First-principles data

[PBEsol] δ′-Ti2N (space group I41/amd), -0.8% biaxial strain in the (001) plane: lattice parameter a = 4.073 Å, unit-cell edge length c = 8.814 Å, mass density = 4.984 g/cm³, average nearest-neighbor distance = 2.036 Å, minimum first-shell coordination distance d_min of N = 2.036 Å, maximum distance from N to its first-shell neighbors = 2.044 Å [experiment: unstrained Ti2N (P42/mnm): density = 4.913 g/cm³ (X-ray density); unstrained Ti2N (δ', I41/amd): a = 4.144, c = 8.787 Å]
[MACE-MPA-0 (machine-learned potential)] orthorhombic SrMgO₂ (space group Pnma): Debye characteristic temperature from elastic data = 463.6 K